Calculated properties

RPBE//rev-vdW-DF2 predicts that the reaction Rh(C2H4)2(acac)(g) + 47/6 O3(g) → Rh(s) + 9 CO2(g) + 15/2 H2O(g) (acac: acetylacetonate) (remark: this method missed its lab check, putting depositions too far uphill) has a reaction energy from total electronic energies of -60.17 eV, a free energy of reaction, ΔGr, at 200 °C and a partial pressure of 1 bar for each gas of -64.92 eV, a free energy of reaction, ΔGr, at 300 °C and a partial pressure of 1 bar for each gas of -65.96 eV and a free energy of reaction, ΔGr, at 400 °C and a partial pressure of 1 bar for each gas of -66.99 eV.
RPBE//rev-vdW-DF2 predicts that the reaction Ru(dmbd)(CO)3(g) + Al(C2H5)3(g) → RuAl(s) + dmbd(g) + 3 C2H4(g) + 3 CO(g) + 3/2 H2(g) (dmbd: 2,3-dimethylbutadiene) (remark: this method missed its lab check, putting depositions too far uphill) has a reaction energy from total electronic energies of 3.53 eV, a free energy of reaction, ΔGr, at 200 °C and a partial pressure of 1 bar for each gas of -1.31 eV, a free energy of reaction, ΔGr, at 300 °C and a partial pressure of 1 bar for each gas of -2.19 eV and a free energy of reaction, ΔGr, at 400 °C and a partial pressure of 1 bar for each gas of -3.06 eV.
optB88-vdW//rev-vdW-DF2 gives the reaction 1/2 [Al(N(CH3)2)3]2(g) + 1/2 [Cu(Me-amd)]2(g) → Cu(s) + Al(N(CH3)2)2(Me-amd)(g) + CH3NCH2(g) + 1/2 H2(g) (Me-amd: N,N'-dimethylacetamidinate) (remark: this method missed its lab check, putting depositions too far uphill) a reaction energy from total electronic energies of 0.63 eV, a free energy of reaction, ΔGr, at 200 °C and a partial pressure of 1 bar for each gas of -0.92 eV, a free energy of reaction, ΔGr, at 300 °C and a partial pressure of 1 bar for each gas of -1.20 eV and a free energy of reaction, ΔGr, at 400 °C and a partial pressure of 1 bar for each gas of -1.48 eV.
rev-vdW-DF2 predicts that the reaction Ni(CH2CHCH2)2(g) + 3 [Al(CH3)2Cl]2(g) + 5/2 H2(g) → NiAl(s) + 2 Al(CH2CHCH2)(CH3)2(g) + 3 Al(CH3)Cl2(g) + 5 CH4(g) (remark: this method missed its lab check, putting depositions too far uphill) has a reaction energy from total electronic energies of -1.04 eV, a free energy of reaction, ΔGr, at 200 °C and a partial pressure of 1 bar for each gas of -3.29 eV, a free energy of reaction, ΔGr, at 300 °C and a partial pressure of 1 bar for each gas of -3.81 eV and a free energy of reaction, ΔGr, at 400 °C and a partial pressure of 1 bar for each gas of -4.30 eV.